First-principles data

1. Cl6MgMnRb (space group C2): r²SCAN + SOC magnetocrystalline anisotropy constant 0.25 MJ/m³, magnetocrystalline energy 0.40 meV per magnetic atom, spin-only magnetisation 0.18 T